Al6PSb5 (Pmmm) by PBEsol → lowest Γ-point phonon frequency excluding acoustic modes (imaginary reported as negative) -70.03 1/cm
Zr3Ni3Ge2Si (P-62m) by PBEsol → lowest Γ-point phonon frequency excluding acoustic modes (imaginary reported as negative) 93.79 1/cm
InB2P2Sb (P3m1) by PBEsol → lowest Γ-point phonon frequency excluding acoustic modes (imaginary reported as negative) 58.72 1/cm
RbNCO (R3m), cell parameters taken from KNCO by vdW-DF2 → lowest Γ-point phonon frequency excluding acoustic modes (imaginary reported as negative) 156.7 1/cm
MnAl2HfO6 (R3) by MACE-MPA-0 (machine-learned potential) (remark: not the ground state) → lowest Γ-point phonon frequency excluding acoustic modes (imaginary reported as negative) 157.2 1/cm
Al6P2AsSb3 (P3m1) by SevenNet-l3i5 (machine-learned potential) → lowest Γ-point phonon frequency excluding acoustic modes (imaginary reported as negative) 35.60 1/cm
Zr2Ir2InAl (P-6m2) by PET-OMAD-S (machine-learned potential) → lowest Γ-point phonon frequency excluding acoustic modes (imaginary reported as negative) 37.18 1/cm
Hf3Pb (Pm-3n) by SOGGA → lowest Γ-point phonon frequency excluding acoustic modes (imaginary reported as negative) 58.19 1/cm
Mg2CuGaSe4 (I-4) by MACE-MPA-0+D3(BJ) (machine-learned potential) → lowest Γ-point phonon frequency excluding acoustic modes (imaginary reported as negative) 60.85 1/cm
Zr2PtIr3Si4 (P-4m2) by HSE06 → lowest Γ-point phonon frequency excluding acoustic modes (imaginary reported as negative) 67.50 1/cm
V9Mo4 (R-3m) by PBEsol → lowest Γ-point phonon frequency excluding acoustic modes (imaginary reported as negative) 87.27 1/cm
zinc metasilicate (ZnSiO3) (Cmcm) by rigid-ion Morse (force field) → lowest Γ-point phonon frequency excluding acoustic modes (imaginary reported as negative) -84.26 1/cm
BiSbOS2 (P4/nmm) by BEEF-vdW → lowest Γ-point phonon frequency excluding acoustic modes (imaginary reported as negative) -167.0 1/cm
MnMoP2 (P63/mmc) by PET-OMat-S (machine-learned potential) → lowest Γ-point phonon frequency excluding acoustic modes (imaginary reported as negative) 128.7 1/cm
C8H6O2 (P21/c) by rVV10 → lowest Γ-point phonon frequency excluding acoustic modes (imaginary reported as negative) 41.46 1/cm
IrCoZn6 (Pmm2) by MACE-MPA-0 (machine-learned potential) → lowest Γ-point phonon frequency excluding acoustic modes (imaginary reported as negative) 67.92 1/cm
β-indium monoselenide (P63/mmc), uniaxial ε_[0001] = +2%, ε⊥ = 0 by r²SCAN+D3(BJ) → lowest Γ-point phonon frequency excluding acoustic modes (imaginary reported as negative) 13.97 1/cm
Cr6GaP (Pm-3) by SevenNet-l3i5 (machine-learned potential) → lowest Γ-point phonon frequency excluding acoustic modes (imaginary reported as negative) 165.5 1/cm
Ba2TiSnO6 (Fm-3m), under biaxial strain of -1.5% in the (001) plane by PBEsol → lowest Γ-point phonon frequency excluding acoustic modes (imaginary reported as negative) 100.1 1/cm, mean high-frequency relative permittivity 5.272, polarization-averaged long-wavelength refractive index 2.296, linear birefringence (e-ray index minus o-ray index) -0.004
GaAl4AsSb4 (Imm2) by PET-OMAD-S+D3(BJ) (machine-learned potential) → lowest Γ-point phonon frequency excluding acoustic modes (imaginary reported as negative) 48.58 1/cm
Sr2MgAl3 (Cm) by MACE-MPA-0 (machine-learned potential) → lowest Γ-point phonon frequency excluding acoustic modes (imaginary reported as negative) 80.18 1/cm
CSe2 (Pa-3) by vdW-DF2 → lowest Γ-point phonon frequency excluding acoustic modes (imaginary reported as negative) 23.34 1/cm
Co5CuAl6 (Cmmm) by SevenNet-0 (machine-learned potential) → lowest Γ-point phonon frequency excluding acoustic modes (imaginary reported as negative) 85.20 1/cm
SrMn2Al9 (P6/mmm) by PET-OMat-S (machine-learned potential) (remark: doubtful: it relaxed to a cell whose proportions differ from the given one's by over 8%) → lowest Γ-point phonon frequency excluding acoustic modes (imaginary reported as negative) -61.76 1/cm